Simulation summary

## Fm-3m MgO (100) deposited on Pn-3m SiC2N4 (100)
r2SCAN+rVV10 results
closest atomic contact across the interface: 1.67 Å

## Cmcm YSi (001) deposited on I-42m Cu2ZnGeS4 (001)
r2SCAN+rVV10 results
closest atomic contact across the interface: 2.33 Å
interface dipole: -1.25 eV

## P63/mmc MoTe2(0001) on Fm-3m CsF(100)
r2SCAN+rVV10 results
work of separation per unit area: 0.231 J/m²
closest atomic contact across the interface: 3.98 Å
interface dipole: 0.191 eV

## ZrS2/WSe2 van der Waals heterostructure
r2SCAN+rVV10 with HSE06 band edges results
remark: this method failed a lab check: barrier for holes
VBO (WSe2 − ZrS2): 1.68 eV

## monolayer PtTe2 on Tl(10-10)
r2SCAN+rVV10 results
unrelaxed work of separation W_sep: 0.550 J/m²
interface distance d: 2.74 Å
work function Φ of the contact: 3.66 eV
E_vac(with sheet) − E_vac(without sheet): 0.811 eV

## HfS2/MoSeS van der Waals heterostructure
r2SCAN+rVV10 results
areal binding energy: 15.5 meV/Å^2
interlayer separation: 3.34 Å
interface dipole: -0.00278 eV

## InxGa1−xAs (x = 0.6875)/In0.1875Al0.8125As0.875Sb0.125 heterojunction on a (001) In0.75Al0.25As substrate
HSE06 + SOC results
CBO (In0.1875Al0.8125As0.875Sb0.125 − In0.6875Ga0.3125As): 0.951 eV
VBO (In0.6875Ga0.3125As − In0.1875Al0.8125As0.875Sb0.125): 0.155 eV
calculated E_g(In0.6875Ga0.3125As): 0.405 eV
calculated E_g(In0.1875Al0.8125As0.875Sb0.125): 1.51 eV

## Nb3N2 (P6322)
r2SCAN+rVV10 results
mass density: 8.25 g cm⁻³
energy above the lowest-energy combination of other phases: 55 meV/atom
crystal binding energy relative to isolated atoms: 7.15 eV/atom
electronic density of states at the Fermi level N(E_F): 0.45 per eV per atom

## Fd-3m Si(110) on P-4m2 Ga2AsP(100) [zincblende (110)]
r2SCAN+rVV10 with HSE06 band edges results
VBO (Si − Ga2AsP): -0.0692 eV
CBO (Si − Ga2AsP): -0.713 eV

## Fm-3m CdO (100)/Pbam Ca2SnO4 (101) heterojunction
r2SCAN+rVV10 with HSE06 band edges results
VBO (CdO − Ca2SnO4): 0.759 eV
CBO (CdO − Ca2SnO4): -2.84 eV

## R-3m Sb2Te3(0001) on Cmc21 Ag5SbS4(110)
r2SCAN+rVV10 results
work of separation per unit area: 0.268 J/m²
closest atomic contact across the interface: 2.96 Å
interface dipole: -0.211 eV

## I4mm Pb2ZrTiO6 (110) [perovskite (100)] with a Fm-3m Pt (110) overlayer
r2SCAN+rVV10 with HSE06 band edges results
remark: this method failed a lab check: a barrier's change between two metals on one substrate
hole Schottky barrier: 1.95 eV